Calculated properties

compound & symmetry & system & functional & result & experiment \\
\hline
Os3TaSiB & P-62m & compare: mixture & DFT-LDA & LDA equilibrium volume 12.43 Å³/atom; E_form calculated within the LDA -0.427 eV atom⁻¹ & - \\
Co3O4 & Cmmm & - & r²SCAN+U & formation energy -1.15 eV atom⁻¹ & Co3O4 (spinel, Fd-3m): formation enthalpy -216.3 kcal/mol (298 K) \\